Computed values

At the r2SCAN meta-GGA level, HfTi2TaN4 (space group P2/m, #10) shows a states at Fermi level with spin-orbit coupling of 0.41 per eV per atom and a cohesive energy with spin-orbit coupling of 6.93 eV/atom.
According to r2SCAN meta-GGA, Cs2Pa3OsO12 (space group R-3m, #166) has a states at Fermi level with spin-orbit coupling of 0.27 per eV per atom.
At the r2SCAN meta-GGA level, YIr2CuB (space group P4/mmm, #123) shows a states at Fermi level with spin-orbit coupling of 0.15 per eV per atom and a cohesive energy with spin-orbit coupling of 5.94 eV/atom.
According to r²SCAN+rVV10, Sr2SnSbS5 (space group Cmc21, #36) has a states at Fermi level with spin-orbit coupling of 0.20 per eV per atom.
According to r²SCAN+U+rVV10, TlSrMn2Br8 (space group P-3) has a states at Fermi level with spin-orbit coupling of 0.68 per eV per atom.
According to r²SCAN+rVV10, Tl2MnUTe4 (space group P2/m, #10) has a states at Fermi level with spin-orbit coupling of 0.25 per eV per atom.
According to r2SCAN meta-GGA, Sr2Au3Sn6 (space group P-62m, #189) has a states at Fermi level with spin-orbit coupling of 0.35 per eV per atom.
According to r2SCAN meta-GGA, WMnRu2 (space group Fm-3m, #225) has a states at Fermi level with spin-orbit coupling of 0.24 per eV per atom and a cohesive energy with spin-orbit coupling of 5.89 eV/atom.
According to r2SCAN meta-GGA, ZrAuIn (space group P63/mmc, #194) has a states at Fermi level with spin-orbit coupling of 0.73 per eV per atom.
At the r2SCAN meta-GGA level, BaCaPt (space group P4/nmm) shows a states at Fermi level with spin-orbit coupling of 0.39 per eV per atom.
At the r2SCAN meta-GGA level, NiCuSb4 (space group P21/c, #14) shows a states at Fermi level with spin-orbit coupling of 0.49 per eV per atom.
At the r2SCAN meta-GGA level, HfNb5 (space group Cmmm, #65) shows a states at Fermi level with spin-orbit coupling of 1.35 per eV per atom and a cohesive energy with spin-orbit coupling of 6.26 eV/atom.
According to r²SCAN+rVV10, DySc2In3Te6 (space group C2/m, #12) has a states at Fermi level with spin-orbit coupling of 0.11 per eV per atom.
According to r²SCAN+rVV10, RbPaS2 (space group R-3m, #166) has a states at Fermi level with spin-orbit coupling of 0.70 per eV per atom.
At the r²SCAN+rVV10 level, VTe2 (space group R3m) shows a states at Fermi level with spin-orbit coupling of 0.11 per eV per atom.
According to r2SCAN meta-GGA, PtAg2Zn5 (space group I4/mmm, #139) has a states at Fermi level with spin-orbit coupling of 0.26 per eV per atom.
At the r²SCAN+rVV10 level, Tl3Mn2ZrTe6 (space group C2/m, #12) shows a states at Fermi level with spin-orbit coupling of 0.30 per eV per atom.
According to r2SCAN meta-GGA, Ti4IrC2 (space group Cmcm) has a states at Fermi level with spin-orbit coupling of 0.37 per eV per atom and a cohesive energy with spin-orbit coupling of 6.60 eV/atom.
At the r²SCAN+rVV10 level, Ba6PSe2I3 (space group C2/m, #12) shows a states at Fermi level with spin-orbit coupling of 0.40 per eV per atom.
According to r²SCAN+rVV10, CaAg2Bi2 (space group P21/m, #11) has a states at Fermi level with spin-orbit coupling of 0.25 per eV per atom.
According to r2SCAN meta-GGA, Sc2Hf2Ir3 (space group R-3m, #166) has a states at Fermi level with spin-orbit coupling of 0.31 per eV per atom and a cohesive energy with spin-orbit coupling of 6.63 eV/atom.
According to r²SCAN+rVV10, Y8CuTe4Se3 (space group R-3m, #166) has a states at Fermi level with spin-orbit coupling of 0.55 per eV per atom.
According to r2SCAN meta-GGA, Rb2Pt3PuO12 (space group R-3m) has a states at Fermi level with spin-orbit coupling of 0.19 per eV per atom.
At the r²SCAN+rVV10 level, Tl3MnSb2Se6 (space group C2/m, #12) shows a states at Fermi level with spin-orbit coupling of 0.38 per eV per atom.
At the r2SCAN meta-GGA level, Mg4RuIrGe2 (space group P-6m2, #187) shows a states at Fermi level with spin-orbit coupling of 0.50 per eV per atom.
According to r²SCAN+rVV10, Y4Bi2PSe (space group P2/m, #10) has a states at Fermi level with spin-orbit coupling of 0.30 per eV per atom.
At the r2SCAN meta-GGA level, TaV5C3 (space group C2/m, #12) shows a states at Fermi level with spin-orbit coupling of 0.64 per eV per atom and a cohesive energy with spin-orbit coupling of 6.43 eV/atom.
At the r2SCAN meta-GGA level, Sc5IrPt4 (space group P4/mmm) shows a states at Fermi level with spin-orbit coupling of 0.48 per eV per atom and a cohesive energy with spin-orbit coupling of 5.94 eV/atom.
At the r2SCAN meta-GGA level, Ta6CrRu3 (space group P21/m, #11) shows a states at Fermi level with spin-orbit coupling of 0.32 per eV per atom and a cohesive energy with spin-orbit coupling of 7.00 eV/atom.
According to r2SCAN meta-GGA, Y2Au6Si3 (space group P-62m, #189) has a states at Fermi level with spin-orbit coupling of 0.34 per eV per atom.
According to r2SCAN meta-GGA, BaCaAu5Si2 (space group P4/mmm) has a states at Fermi level with spin-orbit coupling of 0.29 per eV per atom.
At the r2SCAN meta-GGA level, CsPb2F7 (space group Cmmm, #65) shows a states at Fermi level with spin-orbit coupling of 0.24 per eV per atom.